Computed values

In2AlP2As in Imm2; PBE; unit-cell edge length a: 4.158 Å; b-axis length: 12.41 Å; c-axis lattice parameter: 5.874 Å; crystallographic density D$_{x}$: 4.311 g/cm3; average nearest-neighbor distance ⟨d$_{NN}$⟩: 2.464 Å; minimum nearest-neighbour distance: 2.382 Å
GaInP$_{2}$ in R$\bar{3}$m; r²SCAN; unit-cell edge length a: 3.750 Å; c-axis lattice parameter: 18.43 Å
Sb$_{4}$S$_{3}$Te$_{3}$ in C2/m; PBE+D3(BJ); unit-cell edge length a: 19.28 Å; b-axis length: 4.080 Å; c-axis lattice parameter: 7.057 Å; crystallographic density D$_{x}$: 5.812 g/cm3; average nearest-neighbor distance ⟨d$_{NN}$⟩: 2.796 Å; lattice angle β of the conventional cell: 96.16 °
Nb$_{2}$TaN$_{3}$ in P$\bar{6}$m2; PBEsol; unit-cell edge length a: 2.931 Å; c-axis lattice parameter: 8.585 Å
Nb$_{3}$CN$_{2}$ in Amm2; r²SCAN; unit-cell edge length a: 2.925 Å; b-axis length: 9.211 Å; c-axis lattice parameter: 5.219 Å; crystallographic density D$_{x}$: 7.527 g/cm3; average nearest-neighbor distance ⟨d$_{NN}$⟩: 2.093 Å; minimum nearest-neighbour distance: 2.039 Å
GaSc$_{4}$YN$_{6}$ in Cmmm; r²SCAN; unit-cell edge length a: 4.562 Å; b-axis length: 13.54 Å; c-axis lattice parameter: 4.558 Å; crystallographic density D$_{x}$: 4.985 g/cm3; average nearest-neighbor distance ⟨d$_{NN}$⟩: 2.225 Å; mean bond length at the Y site for 6-fold coordination: 2.298 Å
Sn$_{3}$CuAu$_{2}$ in P$\bar{3}$m1; PBE; unit-cell edge length a: 4.340 Å; c-axis lattice parameter: 16.39 Å
M'-yttrium tantalate in P2/c, N$_{O}$ (4-fold site), doped with 12.5% nitrogen; PBE; unit-cell edge length a: 5.103 Å; b-axis length: 5.530 Å; c-axis lattice parameter: 5.458 Å; mean nearest-neighbor distance d$_{NN}$ of the dopant site: 2.001 Å; volumetric strain based on volume per atom: 1.235 %
HfZrO$_{4}$ (HZO) in Pc, Ti$_{Zr}$, 1/4 substitution; r²SCAN; unit-cell edge length a: 5.086 Å; b-axis length: 5.149 Å; c-axis lattice parameter: 5.278 Å; avg. dopant–NN distance (7 neighbors): 2.094 Å; volumetric strain based on volume per atom: -1.977 %
Ag$_{3}$PO$_{4}$ (silver phosphate) in P$\bar{4}$3n; PBEsol; unit-cell edge length a: 5.979 Å [measured: a = 6.01 Å (H2_1, diffraction)]
GaIn$_{3}$N$_{3}$As in Cm, S$_{N}$ (site 1 of 3), (11$\bar{2}$0) biaxial strain ε$_{∥}$ = +1% (ordered-cell indexing), 8.33% S; PBEsol; unit-cell edge length a: 6.245 Å; b-axis length: 3.654 Å; c-axis lattice parameter: 12.43 Å; avg. dopant–NN distance (4 neighbors): 2.499 Å; volumetric strain based on volume per atom: 3.653 %
Ni (nickel), Ag$_{Ni}$, 1/27 substitution; PBE; unit-cell edge length a: 3.546 Å; avg. dopant–NN distance (12 neighbors): 2.561 Å; volumetric strain based on volume per atom: 2.522 %
AlCu in C2/m; PBE; unit-cell edge length a: 4.831 Å; b-axis length: 2.789 Å; c-axis lattice parameter: 8.479 Å
GaAlSb2 in R3m; PBE; unit-cell edge length a: 4.402 Å; c-axis lattice parameter: 21.55 Å; crystallographic density D$_{x}$: 4.687 g/cm3; average nearest-neighbor distance ⟨d$_{NN}$⟩: 2.694 Å; minimum nearest-neighbour distance: 2.693 Å
AgZnPt$_{2}$ in P4/mmm, Mg$_{Ag}$, 1/8 substitution; PBEsol; unit-cell edge length a: 3.964 Å; c-axis lattice parameter: 3.789 Å; avg. dopant–NN distance (12 neighbors): 2.751 Å; volumetric strain based on volume per atom: -0.293 %
KNaVF6 in F-43m; PBEsol; unit-cell edge length a: 8.212 Å
Ga$_{4}$InAs$_{5}$ in Cm; PBE; unit-cell edge length a: 7.165 Å; b-axis length: 4.137 Å; c-axis lattice parameter: 17.08 Å
KRbAl2Ge2O8 in P3, H substituting for O (site 3 of 4), 4.17% H; PBE; unit-cell edge length a: 5.378 Å; c-axis lattice parameter: 9.211 Å; avg. dopant–NN distance (2 neighbors): 1.866 Å; volumetric strain based on volume per atom: 1.559 %
beta-indium monoselenide in P6$_{3}$/mmc, P$_{Se}$, 1/16 substitution; PBE+D3(BJ); unit-cell edge length a: 4.048 Å; c-axis lattice parameter: 16.56 Å; avg. dopant–NN distance (3 neighbors): 2.519 Å; volumetric strain based on volume per atom: -0.998 %
β-yttrium disilicate, Al$_{Si}$, 1/6 substitution; PBEsol; unit-cell edge length a: 6.807 Å; b-axis length: 9.079 Å; c-axis lattice parameter: 4.795 Å; avg. dopant–NN distance (4 neighbors): 1.753 Å; volumetric strain based on volume per atom: 1.599 %
W$_{4}$Se$_{7}$Te in P3m1; r2SCAN+rVV10; unit-cell edge length a: 3.333 Å; c-axis lattice parameter: 26.61 Å
LiAgTa2O6 in R3, W substituting for Ta (site 1 of 2), 1 in 8; PBEsol; unit-cell edge length a: 5.346 Å; c-axis lattice parameter: 13.83 Å; avg. dopant–NN distance (6 neighbors): 1.947 Å; volumetric strain based on volume per atom: -0.091 %
kesterite-type CZTS, Ga$_{Sn}$, 1/4 substitution; PBEsol; unit-cell edge length a: 5.334 Å; c-axis lattice parameter: 10.75 Å; volumetric strain based on volume per atom: -1.720 %
SnBiSbSe4 in R3m; rev-vdW-DF2; unit-cell edge length a: 4.152 Å; c-axis lattice parameter: 39.16 Å
CdHgS$_{2}$ in Cm; PBE; unit-cell edge length a: 15.57 Å; b-axis length: 4.219 Å; c-axis lattice parameter: 10.02 Å
TiZr$_{2}$HfSi$_{8}$ in Cm; PBE; unit-cell edge length a: 7.328 Å; b-axis length: 7.301 Å; c-axis lattice parameter: 7.467 Å
Mn$_{2}$CoFe$_{2}$ in I4mm, Pt$_{Mn}$ (8-fold site), 1/10 substitution; PBEsol; unit-cell edge length a: 2.775 Å; c-axis lattice parameter: 14.33 Å; avg. dopant–NN distance (8 neighbors): 2.530 Å; volumetric strain based on volume per atom: 1.180 %
Ni3Cu3Al2 in P-4m2, Pd substituting for Ni (site 2 of 3), 1 in 12; PBEsol; unit-cell edge length a: 3.665 Å; c-axis lattice parameter: 6.866 Å; avg. dopant–NN distance (12 neighbors): 2.568 Å; volumetric strain based on volume per atom: 1.373 %
Mo$_{3}$WN$_{4}$ in P$\bar{3}$m1, vanadium dopant on a W site, 1/4 substitution; r²SCAN; unit-cell edge length a: 2.843 Å; c-axis lattice parameter: 11.40 Å; avg. dopant–NN distance (6 neighbors): 2.178 Å; volumetric strain based on volume per atom: -0.853 %
Bi$_{8}$TeSe$_{3}$ in P3m1, Sb$_{Bi}$ (site 6 of 8), 1/32 substitution; PBE+D3(BJ); unit-cell edge length a: 4.209 Å; c-axis lattice parameter: 24.20 Å; avg. dopant–NN distance (6 neighbors): 3.222 Å; volumetric strain based on volume per atom: -0.283 %
SnAgAu$_{2}$ in P$\bar{6}$m2, As$_{Sn}$, 1/8 substitution; LDA; unit-cell edge length a: 4.127 Å; c-axis lattice parameter: 5.518 Å; avg. dopant–NN distance (6 neighbors): 2.643 Å; volumetric strain based on volume per atom: -1.056 %
Sn$_{2}$TiS$_{6}$ in P$\bar{3}$m1; PBE+D3(BJ); unit-cell edge length a: 3.581 Å; c-axis lattice parameter: 17.19 Å